Calculated properties

the mean of r²SCAN and BEEF-vdW gives atomic oxygen on the Ir monolayer supported on Pt/Pd(111) at a strain of +4% an O adsorption energy at 1/4 ML coverage of -2.56 eV, an oxygen adsorption energy for the coverage step from 1/4 to 1/2 ML of -1.73 eV, a differential O adsorption energy from 1/2 to 1 ML of -1.30 eV, a work-function change Δφ at 1/4 monolayer of -0.05 eV, a vertical vibrational frequency of oxygen at a coverage of 1/4 monolayer of 379 cm⁻¹ and an energy of interchanging the first and second layers of the O-covered surface of 0.21 eV atom⁻¹. r²SCAN (VASP) predicts that the +3%-strained Co(1 ML)/Cu(111) surface with adsorbed oxygen has an O adsorption energy at 1/4 ML coverage of -3.40 eV, an oxygen adsorption energy for the coverage step from 1/4 to 1/2 ML of -2.21 eV, a differential O adsorption energy from 1/2 to 1 ML of -2.15 eV and a work-function change Δφ at 1/4 monolayer of -0.01 eV. HSE06 (our DFT code) gives atomic oxygen on the Al monolayer supported on Mo/Ti(0001) at a strain of -4.5% an O adsorption energy at 1/4 ML coverage of -4.08 eV, an oxygen adsorption energy for the coverage step from 1/4 to 1/2 ML of -4.34 eV, a differential O adsorption energy from 1/2 to 1 ML of -5.05 eV and a work-function change Δφ at 1/4 monolayer of 0.01 eV. the mean of r²SCAN and BEEF-vdW predicts that the O-covered Pt–Ag–Pt(111) surface under a strain of +3.5% has an O adsorption energy at 1/4 ML coverage of -1.52 eV, a work-function change Δφ at 1/4 monolayer of -0.16 eV, a vertical vibrational frequency of oxygen at a coverage of 1/4 monolayer of 399 cm⁻¹ and an energy of interchanging the first and second layers of the O-covered surface of 0.41 eV atom⁻¹. PET-MAD (a learned potential) predicts that O/Al(1 ML)/Os/Pd(111) has an O adsorption energy at 1/4 ML coverage of -5.41 eV, an oxygen adsorption energy for the coverage step from 1/4 to 1/2 ML of -5.28 eV, a differential O adsorption energy from 1/2 to 1 ML of -6.18 eV and a vertical vibrational frequency of oxygen at a coverage of 1/4 monolayer of 408 cm⁻¹. PET-MAD (a learned potential) gives atomic oxygen on the Pt monolayer supported on Ru/Os(0001) at a strain of +4.5% an O adsorption energy at 1/4 ML coverage of -1.96 eV, an oxygen adsorption energy for the coverage step from 1/4 to 1/2 ML of -1.46 eV, a differential O adsorption energy from 1/2 to 1 ML of -0.423 eV and a vertical vibrational frequency of oxygen at a coverage of 1/4 monolayer of 376 cm⁻¹. the mean of r²SCAN and BEEF-vdW gives oxygen on the (0001) face of technetium an O adsorption energy at 1/4 ML coverage of -3.60 eV, an oxygen adsorption energy for the coverage step from 1/4 to 1/2 ML of -3.36 eV, a differential O adsorption energy from 1/2 to 1 ML of -2.78 eV, a work-function change Δφ at 1/4 monolayer of 0.33 eV, a vertical vibrational frequency of oxygen at a coverage of 1/4 monolayer of 506 cm⁻¹ and an energy of interchanging the first and second layers of the O-covered surface of 0.00 eV atom⁻¹. HSE06 (our DFT code, free layers: 2, k points: 12, layers: 4) gives oxygen on the (111) face of copper an O adsorption energy at 1/4 ML coverage of -1.13 eV, an oxygen adsorption energy for the coverage step from 1/4 to 1/2 ML of 0.518 eV, a differential O adsorption energy from 1/2 to 1 ML of 1.67 eV and a work-function change Δφ at 1/4 monolayer of 1.2 eV. BEEF-vdW (Quantum ESPRESSO, free layers: 2, layers: 4) gives atomic oxygen on the Pt monolayer supported on Re/Ru(0001) at a strain of +8.5% an O adsorption energy at 1/4 ML coverage of -0.898 eV, an oxygen adsorption energy for the coverage step from 1/4 to 1/2 ML of -0.256 eV, a differential O adsorption energy from 1/2 to 1 ML of 0.744 eV and a vertical vibrational frequency of oxygen at a coverage of 1/4 monolayer of 423 cm⁻¹. PET-MAD (a learned potential) predicts that oxygen on a monolayer of Ru on Cu(111) at +1.5% strain has an O adsorption energy at 1/4 ML coverage of -3.50 eV, an oxygen adsorption energy for the coverage step from 1/4 to 1/2 ML of -3.45 eV, a differential O adsorption energy from 1/2 to 1 ML of -2.31 eV and a vertical vibrational frequency of oxygen at a coverage of 1/4 monolayer of 570 cm⁻¹. PET-MAD (a learned potential) gives oxygen on a monolayer of Rh on Au(111) at +2% strain an O adsorption energy at 1/4 ML coverage of -4.13 eV, an oxygen adsorption energy for the coverage step from 1/4 to 1/2 ML of -3.55 eV, a differential O adsorption energy from 1/2 to 1 ML of -2.82 eV and a vertical vibrational frequency of oxygen at a coverage of 1/4 monolayer of 361 cm⁻¹. PET-MAD (a learned potential) predicts that chemisorbed oxygen on Y(0001) with -2% lattice strain has an O adsorption energy at 1/4 ML coverage of -7.24 eV, an oxygen adsorption energy for the coverage step from 1/4 to 1/2 ML of -7.11 eV, a differential O adsorption energy from 1/2 to 1 ML of -7.35 eV and a vertical vibrational frequency of oxygen at a coverage of 1/4 monolayer of 363 cm⁻¹. HSE06 (VASP) predicts that chemisorbed oxygen on Al(111) with +2% lattice strain has an O adsorption energy at 1/4 ML coverage of -4.21 eV, an oxygen adsorption energy for the coverage step from 1/4 to 1/2 ML of -4.79 eV and a work-function change Δφ at 1/4 monolayer of 0.23 eV. r²SCAN (VASP, free layers: 2, k points: 12, layers: 4, spin orbit: False) predicts that oxygen on a monolayer of Ru on Ir(111) at -3.8% strain has an O adsorption energy at 1/4 ML coverage of -2.81 eV, an oxygen adsorption energy for the coverage step from 1/4 to 1/2 ML of -2.47 eV, a work-function change Δφ at 1/4 monolayer of 0.38 eV and a vertical vibrational frequency of oxygen at a coverage of 1/4 monolayer of 541 cm⁻¹. PET-MAD (a learned potential) gives the +4.2%-strained Ir(1 ML)/Cu(111) surface with adsorbed oxygen an O adsorption energy at 1/4 ML coverage of -3.26 eV, an oxygen adsorption energy for the coverage step from 1/4 to 1/2 ML of -2.47 eV, a differential O adsorption energy from 1/2 to 1 ML of -0.576 eV and a vertical vibrational frequency of oxygen at a coverage of 1/4 monolayer of 579 cm⁻¹. the mean of r²SCAN and BEEF-vdW predicts that chemisorbed O on 1 ML V/Re(0001) has an O adsorption energy at 1/4 ML coverage of -6.40 eV and an energy of interchanging the first and second layers of the O-covered surface of 0.76 eV atom⁻¹. HSE06 (our DFT code) predicts that chemisorbed oxygen on Ta(110) with +2% lattice strain has an O adsorption energy at 1/4 ML coverage of -5.47 eV, an oxygen adsorption energy for the coverage step from 1/4 to 1/2 ML of -5.10 eV, a differential O adsorption energy from 1/2 to 1 ML of -4.30 eV and a work-function change Δφ at 1/4 monolayer of -0.44 eV. r²SCAN (our DFT code, four layers) predicts that chemisorbed oxygen on Rh/Re(0001) capped with one monolayer of Re has an O adsorption energy at 1/4 ML coverage of -3.84 eV, an oxygen adsorption energy for the coverage step from 1/4 to 1/2 ML of -3.63 eV, a differential O adsorption energy from 1/2 to 1 ML of -3.36 eV and a work-function change Δφ at 1/4 monolayer of -0.17 eV. PET-MAD (a learned potential) predicts that chemisorbed oxygen on V(110) with -4.5% lattice strain has an O adsorption energy at 1/4 ML coverage of -6.43 eV, an oxygen adsorption energy for the coverage step from 1/4 to 1/2 ML of -5.33 eV, a differential O adsorption energy from 1/2 to 1 ML of -4.12 eV and a vertical vibrational frequency of oxygen at a coverage of 1/4 monolayer of 551 cm⁻¹. PET-MAD (a learned potential) gives chemisorbed oxygen on Pt(111) with -4.5% lattice strain an O adsorption energy at 1/4 ML coverage of -1.73 eV, an oxygen adsorption energy for the coverage step from 1/4 to 1/2 ML of -0.681 eV, a differential O adsorption energy from 1/2 to 1 ML of 0.759 eV and a vertical vibrational frequency of oxygen at a coverage of 1/4 monolayer of 509 cm⁻¹. PET-MAD (a learned potential) predicts that oxygen on Nb(110) at +2% strain has an O adsorption energy at 1/4 ML coverage of -5.91 eV, an oxygen adsorption energy for the coverage step from 1/4 to 1/2 ML of -5.76 eV, a differential O adsorption energy from 1/2 to 1 ML of -5.24 eV and a vertical vibrational frequency of oxygen at a coverage of 1/4 monolayer of 475 cm⁻¹. PET-MAD (a learned potential) gives oxygen on a monolayer of Ir on Ru on Os(0001) an O adsorption energy at 1/4 ML coverage of -2.73 eV, an oxygen adsorption energy for the coverage step from 1/4 to 1/2 ML of -2.20 eV, a differential O adsorption energy from 1/2 to 1 ML of -0.795 eV and a vertical vibrational frequency of oxygen at a coverage of 1/4 monolayer of 497 cm⁻¹. the mean of r²SCAN and BEEF-vdW gives oxygen on Co(0001) at +7% strain an O adsorption energy at 1/4 ML coverage of -2.91 eV, an oxygen adsorption energy for the coverage step from 1/4 to 1/2 ML of -2.18 eV, a differential O adsorption energy from 1/2 to 1 ML of -1.35 eV, a work-function change Δφ at 1/4 monolayer of 0.60 eV, a vertical vibrational frequency of oxygen at a coverage of 1/4 monolayer of 430 cm⁻¹ and an energy of interchanging the first and second layers of the O-covered surface of 0.00 eV atom⁻¹. PET-MAD (a learned potential) predicts that chemisorbed oxygen on Ru(0001) with -2% lattice strain has an O adsorption energy at 1/4 ML coverage of -3.48 eV, an oxygen adsorption energy for the coverage step from 1/4 to 1/2 ML of -3.32 eV, a differential O adsorption energy from 1/2 to 1 ML of -2.23 eV and a vertical vibrational frequency of oxygen at a coverage of 1/4 monolayer of 523 cm⁻¹.